Computed values

DFT (r2SCAN) predicts that Sr incorporated on the Rh sublattice (Sr(Rh)) in L12 Rh₃Ti (1 in 24) has a density of states within about 0.4 eV of the Fermi level of 0.790 states/eV per atom. SOGGA11 predicts that the Zr-Au-Ag compound Zr₆AuAg in I4/mmm has a density of states within about 0.4 eV of the Fermi level of 0.868 states/eV per atom. DFT (PBEsol) predicts that a neutral Rh vacancy in HfRh2Ga in I4/mmm (32-atom cell) has a density of states within about 0.4 eV of the Fermi level of 0.359 states/eV per atom. DFT (PBEsol) gives Ti3IrCo2 in P4/mmm a density of states within about 0.4 eV of the Fermi level of 1.104 states/eV per atom, a spin polarisation near the Fermi level of 6.73 % and a largest spin moment on one atom of 0.775 μB. r²SCAN+D3(BJ)-ATM predicts that Zr incorporated on the Hf sublattice (Zr(Hf)) (site 2 of 3) in Hf₃S₄Te₂ in P3m1 (1 in 12) has a density of states within about 0.4 eV of the Fermi level of 0.198 states/eV per atom. DFT (PBEsol) predicts that titanium tungsten molybdenum carbide (Ti₂WMoC₃) in P1 has a density of states within about 0.4 eV of the Fermi level of 0.354 states/eV per atom. DFT (r2SCAN) predicts that a neutral Zn vacancy (site 2 of 3) in Sc4AgZn5 in P4/mmm (40-atom cell) has a density of states within about 0.4 eV of the Fermi level of 0.673 states/eV per atom. vdW-DF3-opt2 predicts that the Zr-Pt-Ga compound ZrPtGa₂ in Pnma has a density of states within about 0.4 eV of the Fermi level of 0.263 states/eV per atom. HISS gives Cu incorporated on the Ti sublattice (Cu(Ti)) in NiAs-type TiS (1 in 18) a density of states within about 0.4 eV of the Fermi level of 0.460 states/eV per atom. DFT (PBEsol) gives Sb incorporated on the Ta sublattice (Sb(Ta)) in 211 MAX phase AlTa₂C (1 in 16) a density of states within about 0.4 eV of the Fermi level of 0.354 states/eV per atom. hybrid DFT (HSE06) gives Y incorporated on the Zr sublattice (Y(Zr)) in ordered Hf₀.₅Zr₀.₅NiGe₂ in P4mm (1 in 4) a density of states within about 0.4 eV of the Fermi level of 0.399 states/eV per atom. DFT (PBEsol) gives N incorporated on the C sublattice (N(C)) (next to 6 W) in niobium tungsten carbide (NbW₂C₃) in P-6m2 (1 in 12) a density of states within about 0.4 eV of the Fermi level of 0.304 states/eV per atom. BEEF-vdW gives Ru incorporated on the vanadium sublattice (Ru(V)) in AlB2-type VB₂ in P6/mmm (1 in 8) a density of states within about 0.4 eV of the Fermi level of 0.463 states/eV per atom. r²SCAN+SOC predicts that Cr substituting for W in Ti3W3Al2 in R32 (1 in 12) has a density of states within about 0.4 eV of the Fermi level of 0.976 states/eV per atom. OFR2 predicts that the W-Ir-Co compound W₂Ir₃Co₃ in P-6m2 has a density of states within about 0.4 eV of the Fermi level of 0.650 states/eV per atom, a spin polarisation near the Fermi level of 5.86 % and a largest spin moment on one atom of 0.765 μB. r²SCAN+SOC gives N substituting for S (site 2 of 3) in Ag2GeSbS4 in Pmn21 (1 in 16) (remark: doubtful: the cells may differ in a second way, such as a distortion that only some of them made, so their differences needn't come from the stated change) a density of states within about 0.4 eV of the Fermi level of 0.127 states/eV per atom.